Within RPBE, a near-interface Ga dangling bond backed by three N, SiO2 on GaN(1-100) (0.7 Å into the GaN from interface 2, total charge 0, reaction: Ga• + H2O → Ga-OH + H) (remark: one path at one site in one model; not checked against measurements) is found to have an energy of the final state relative to the neutral dangling bond alone and H2O in the gas of 2.14 eV.